Computed values

| Compound | Space group | System | Method | Remark | Energy of solution ΔE$_{sol}$ (ZPE not included) [eV] | E$_{sol}$ (with ZPE) [eV] |
|---|---|---|---|---|---|---|
| nickel monosilicide (NiSi) | Pnma, orthorhombic | N interstitial, most favorable position, N surrounded by 2 Si and 3 Ni atoms, supplied by NH$_3$ decomposition with H$_2$ evolution | DFT (r2SCAN) | not checked against measurements | 2.85 | 2.44 |